Computed values

At the DFT-r2SCAN level, Cd3GeS3Te (Amm2, no. 38) (under biaxial strain of -3% in the (001) plane) shows a volume per atom of 26.1 A^3/atom.
According to DFT-HSE06, Pt2F5 (C2/c) has a calculated band gap of 0.00 eV.